At the PET-OMat-S (machine-learned potential) level, tetragonal Ni₈PtPd [P4/m] shows a bulk modulus of 197 GPa.